First-principles data

Q: What does HSE give for W on Si's site near the interface of SiO2 on Si(001) (model 3) (layer: amorphous SiO2, distance from interface 2: 1.4 Å, bonded atoms: 4 O) (remark: one site in one model; this method missed its lab check)?
A: The isotropic W-183 hyperfine coupling of the atom with the most spin (charge state +1) is 111.9 MHz.